Compound, Symmetry, System, Method, Remark, Result
AlCl3 on GaN(0001) where there are three Cl to every four outermost Ga atoms, -, "adsorbed as the whole molecule, 0.95 per square nanometre", r²SCAN+rVV10, not checked against measurements; the slab has an unscreened polarization field, adsorption energy (against half a free Al2Cl6 molecule) 0.14 eV
gaseous Mo(NtBu)2(NMe2), -, name: bis(tert-butylimido)(dimethylamido)molybdenum, binary-encounter-Bethe (BEB) theory on Hartree-Fock orbitals with an ωB97M-V threshold, not checked against measurements; Hartree-Fock's electronic state may differ from DFT's, peak total electron-impact ionization cross section 36.7 Å²; electron energy at the peak of the ionization cross section 76 eV
"BaTiO3 (perovskite, 8 f.u.) with 1 Al-for-Ti and 1 Ta-for-Ti substitutions", -, "most stable configuration found, fully relaxed cell, monoclinic Cm, pseudocubic a ≤ b ≤ c, monodomain, constant strain, T = 0 K", r²SCAN+rVV10 with PBEsol's Born charges and ε∞, "this method missed its lab check; the cell is polar, so this may be a frozen ferroelectric's response", mean static permittivity 59.1; static permittivity along a 67.9; static permittivity along b 67.9; static permittivity along c 41.6
amorphous silicon oxycarbide with 9% C and no H (modelled as Si42C10O64), -, "reaction Si-O + NH3 → Si-NH2 + H-O of one molecule with one Si-O bond, at one 1.61 Å bond picked as typical, with the attacked Si bonded to 4 O, and the leaving O to 2 Si at an angle of 122° to the bond", PBE0-D3(BJ) on r²SCAN+rVV10 geometries, not checked against measurements; the glass is a bond-switching model, energy of the molecule beside the bond before it reacts (relative to the free gas and the empty glass) -0.44 eV
post-reaction complex of the ligand exchange IrF6 + SiH2Cl2 → IrClF5 + SiH2ClF in the gas phase, -, spin multiplicity 4, PW6B95-D3(BJ)//ωB97X-D3(BJ), not checked against measurements; strong spin-orbit coupling is left out, enthalpy at 298 K relative to the separated reactants -86.8 kJ/mol
zinc-blende GaAs, F-43m, "Ge on As's site, charge -1, no free-carrier scattering, 1e20 defects/cm³", r²SCAN + T-matrix and Boltzmann transport, this method missed its lab check on dopants that give free carriers; the defect's scattering is probably a little low; the change in the bonds probably reaches beyond the atoms calculated, lattice thermal conductivity at 200 K 62.6 W/(m K); lattice thermal conductivity at 400 K 28.9 W/(m K); lattice thermal conductivity at 600 K 18.2 W/(m K)
the gas-phase dissociative ionization e⁻ + SiH2BrI → SiH2I⁺ + Br + 2 e⁻, -, -, PBE0-D3(BJ)//ωB97X-D3(BJ), not checked against measurements, thermochemical threshold energy at 0 K 11.53 eV
Rh, Fm-3m, "free-standing 1.14 nm thick (100) film, 6 atomic layers, with 6.9 O atoms/nm² adsorbed in an ordered layer on the top face, 300 K, current along [001]", PBEsol on rescaled r²SCAN geometries, not checked against measurements, ballistic conductance per width (Fermi level shifted by -0.2 eV) 21.7 G₀/nm; ballistic conductance per width (Fermi level shifted by -0.1 eV) 21.4 G₀/nm; ballistic conductance per width (Fermi level shifted by +0.1 eV) 21.5 G₀/nm; ballistic conductance per width (Fermi level shifted by +0.2 eV) 22.3 G₀/nm
layered hexagonal (held flat) GaN with Lu on 16.7% of the cation sites, -, "clamped to the wurtzite phase's (0001) plane at -2% biaxial strain, one quasi-random Ga40Lu8N48 cell", r²SCAN+rVV10, -, volume per cation site 24.56 Å³; c/a ratio 1.731; mean in-plane stress (positive if tensile) -19.0 GPa
the reaction CH3OH* → CH2OH* + H* on Al/Sc-terminated Al3Sc(111), -, -, r²SCAN+rVV10//rev-vdW-DF2, not checked against measurements, reaction energy (each species adsorbed separately) 0.10 eV
Cu(100) with one Cu atom 5.4 Å below the surface replaced by Mo, -, -, BEEF-vdW on rescaled rev-vdW-DF2 geometries, the same calculation in rev-vdW-DF2 missed its lab check on pure metals, "substitution energy (Mo taken from solid Mo, Cu returned to solid Cu) 1.74 eV"
amorphous In-Ga-Zn oxide (In:Ga:Zn = 4:1:1), -, "H atom (neighbours In at 1.81 Å (which has 4 O), In at 2.02 Å (5 O), In at 2.40 Å (5 O); nearest O at 2.42 and 2.56 Å) at interstitial H (charge -1; as H on metal; nearest metals In at 1.8 Å, In at 2.0 Å, In at 2.4 Å, In at 3.2 Å and In at 3.6 Å)", LAK on r²SCAN geometries, "such values missed their lab check, which had only other elements; a learned potential made the glass; the structure isn't a minimum in HSE06; usually not the lowest form at this charge; includes a lasting rearrangement of the glass", quadrupole coupling C_Q of ²H 0.067 MHz; field-gradient asymmetry η 0.32